First-principles data

According to r2SCAN meta-GGA, the (0001) rhombohedral Nb3C2 surface in R-3c (t_film = 15.0 Å) has a density of states N(E) averaged over approximately EF ± 0.2 eV of 0.449 states/eV per atom.
At the HISS level, the (10-11) rhombohedral Ni2Se3 surface in R-3c (t_film = 5.0 Å) shows a density of states N(E) averaged over approximately EF ± 0.2 eV of 0.376 states/eV per atom.
According to DFT-LDA, tetragonal Y3CuZn2 in P4/mmm has a density of states N(E) averaged over approximately EF ± 0.2 eV of 1.032 states/eV per atom.
At the HSEsol+SOC level, the (110) cubic TiTaMoRh surface in F-43m (t_film = 11.1 Å) shows a density of states N(E) averaged over approximately EF ± 0.2 eV of 0.485 states/eV per atom.
According to r2SCAN meta-GGA, the (11-20) trigonal Mo3Co2NiSi3 surface in P3m1 (t_film = 7.6 Å) has a density of states N(E) averaged over approximately EF ± 0.2 eV of 0.687 states/eV per atom.
At the HSE03+SOC level, the (11-20) hcp Sn surface in P6_3/mmc (t_film = 10.1 Å) (remark: doubtful) shows a density of states N(E) averaged over approximately EF ± 0.2 eV of 0.525 states/eV per atom.
At the DFT (PBEsol) level, Ti4Rh5Al in P4/mmm shows a density of states N(E) averaged over approximately EF ± 0.2 eV of 0.933 states/eV per atom.
At the r2SCAN meta-GGA level, the (100) tetragonal Sc5GeTe4 surface in I4/m (t_film = 18.2 Å) shows a density of states N(E) averaged over approximately EF ± 0.2 eV of 0.548 states/eV per atom.
At the PBEsol+SOC level, the (100) surface of Ni4Au3 in I4/mmm (4.1 Å film) shows a density of states N(E) averaged over approximately EF ± 0.2 eV of 1.226 states/eV per atom, a maximum spin magnetic moment on a single atom of 0.775 μB and a magnitude of the largest atomic orbital magnetic moment of 0.084 μB.
According to r2SCAN+SOC, the (11-20) surface of Y2TeS in P63/mmc (4.0 Å film) has a density of states N(E) averaged over approximately EF ± 0.2 eV of 0.749 states/eV per atom.
According to r2SCAN meta-GGA, the (11-20) surface of Be6NiZn in R-3m (3.7 Å film) has a density of states N(E) averaged over approximately EF ± 0.2 eV of 0.333 states/eV per atom.
According to DFT (PBEsol), a (101)-oriented slab of YAuBi2 (approximately 8 Å in thickness, {112}-oriented in the parent tetragonal frame, tin in place of the outermost bismuth) has a density of states N(E) averaged over approximately EF ± 0.2 eV of 0.688 states/eV per atom.
According to r2SCAN-L, tetragonal Fe3Al5 in P4/mmm has a density of states N(E) averaged over approximately EF ± 0.2 eV of 0.584 states/eV per atom.
According to r2SCAN meta-GGA, hexagonal Ba2Ga3Si in P-6m2 has a density of states N(E) averaged over approximately EF ± 0.2 eV of 0.527 states/eV per atom.
At the DFT (PBEsol) level, tetragonal LaPtAuGa2 in P4/nmm (remark: doubtful) shows a density of states N(E) averaged over approximately EF ± 0.2 eV of 0.534 states/eV per atom.
According to vdW-DF-cx, the (10-10) trigonal Au3Bi5Sb surface in P31m (t_film = 17.6 Å) has a density of states N(E) averaged over approximately EF ± 0.2 eV of 0.494 states/eV per atom.
According to r2SCAN meta-GGA, the (010) orthorhombic NbW surface in Cmmm (t_film = 6.8 Å) has a density of states N(E) averaged over approximately EF ± 0.2 eV of 0.934 states/eV per atom.
At the r2SCAN+rVV10 level, the (10-11) rhombohedral Ir4Ni surface in R-3m (t_film = 7.0 Å) shows a density of states N(E) averaged over approximately EF ± 0.2 eV of 1.349 states/eV per atom.
At the HSE06 hybrid DFT level, a (110)-oriented slab of Ca2Sn2AsP (≈12 Å thick, Ca → Y substitution at the outermost Ca sites) (remark: doubtful) shows a density of states N(E) averaged over approximately EF ± 0.2 eV of 0.147 states/eV per atom.
At the HSE06 hybrid DFT level, the (0001) hexagonal RhZn2Ga surface in P6_3/mmc (t_film = 11.9 Å) shows a density of states N(E) averaged over approximately EF ± 0.2 eV of 0.421 states/eV per atom.
According to DFT (PBEsol), trigonal NiAuSnBi in P3m1 has a density of states N(E) averaged over approximately EF ± 0.2 eV of 0.469 states/eV per atom, an average electron speed at the Fermi level of 7.504 10⁵ m/s, an isotropic shear modulus μ (Hill approximation) of 32.39 GPa, an isotropic Young's modulus in the Voigt–Reuss–Hill (VRH) scheme of 87.73 GPa, a second-order elastic constant C11 of 138.6 GPa and a second-order elastic constant C12 of 80.36 GPa.
At the r2SCAN meta-GGA level, the (010) orthorhombic MnNiGe surface (t_film = 3.6 Å) shows a density of states N(E) averaged over approximately EF ± 0.2 eV of 0.467 states/eV per atom, a spin polarisation near the Fermi level of -10.21 % and a maximum spin magnetic moment on a single atom of 4.052 μB.
According to DFT (PBEsol), a (101)-oriented slab of IrAuSn4 (approximately 11 Å thick, {111} in cubic notation, with lead replacing the outermost tin) has a density of states N(E) averaged over approximately EF ± 0.2 eV of 0.412 states/eV per atom.
At the r2SCAN meta-GGA level, a (10-11)-oriented slab of AlB2 (thickness: approx. 10 Å) shows a density of states N(E) averaged over approximately EF ± 0.2 eV of 0.085 states/eV per atom.
According to BEEF-vdW, the (110) monoclinic MgGa5 surface in C2/m (t_film = 7.3 Å) has a density of states N(E) averaged over approximately EF ± 0.2 eV of 0.287 states/eV per atom.
According to HSE06 hybrid DFT, the (10-10) surface of Pt2Ga2Al in P-3m1 (11.0 Å film) has a density of states N(E) averaged over approximately EF ± 0.2 eV of 0.269 states/eV per atom.
At the DFT-LDA level, tetragonal LaCu2GaGe in P4/nmm shows a density of states N(E) averaged over approximately EF ± 0.2 eV of 0.434 states/eV per atom.
According to HSE06 hybrid DFT, the (010) monoclinic Ba2YS3 surface in C2/m (t_film = 12.6 Å) has a density of states N(E) averaged over approximately EF ± 0.2 eV of 0.360 states/eV per atom.
According to r2SCAN meta-GGA, the (100) tetragonal SrCuIn3 surface in I4mm (t_film = 9.0 Å) (remark: doubtful) has a density of states N(E) averaged over approximately EF ± 0.2 eV of 0.485 states/eV per atom.
At the HSE06 hybrid DFT level, tetragonal Ca3La4 in I4/mmm shows a density of states N(E) averaged over approximately EF ± 0.2 eV of 1.064 states/eV per atom.
According to HSE06 hybrid DFT, tetragonal BaPt4B4 in I4/m has a density of states N(E) averaged over approximately EF ± 0.2 eV of 0.163 states/eV per atom.
At the r2SCAN meta-GGA level, the (010) orthorhombic HfTi2N2 surface in Immm (t_film = 4.1 Å) shows a density of states N(E) averaged over approximately EF ± 0.2 eV of 0.733 states/eV per atom.